Q: What does r²SCAN+rVV10 give for an adatom of Au on free-standing monolayer 1T-SnS2 (remark: depends on the cell's size; such values missed their lab check)?
A: The acceptor ionization energy (0/-) is 2.05 eV, the transition level ε(0/-) measured down from the CBM is -0.10 eV and the (0/-1) transition level referenced to vacuum is -5.06 eV.

Q: What does DD-r²SCAN give for interstitial Ti in monoclinic HfO2 (P21/c) (in its lowest form at each charge) (remark: not checked against measurements)?
A: The transition level ε(4+/3+) measured from the VBM is 2.49 eV, the dε(+4/+3)/dP, referenced to the VBM is -26 meV/GPa and the pressure dependence of the (+4/+3) level depth below EC, d(EC − ET)/dP is 33 meV/GPa.